Calculations on trigonal ordered Sn0.5Si0.5C (P3m1) (P3m1-type order, 25% pairs of dissimilar atoms) with DFT (PBE) yield a mass per unit volume of 5.301 g/cm^3, an average distance from each atom to its closest neighbor of 1.985 Å, a lattice parameter a of 3.347 Å and a lattice parameter c of 22.06 Å. Calculations on Ni6SbS2 (I4mm) with PET-OMat-S (machine-learned potential) yield a formation energy per atom of -0.22 eV per atom. With TPSS, we obtain for monoclinic Ge1 Sc2 Se2 Te2 (C2) (C2 ordered phase) (remark: doubtful: it includes the strain energy of another functional's geometry) an energy relative to the Imm2 ordering of -3.531 meV/atom. With r2SCAN+D3(BJ), we obtain for rhombohedral ordered GaAs0.4Sb0.6 (R3m) (uniaxial strain ∥ [0001]: -1.5%) a V/N of 25.8 Å³ per atom.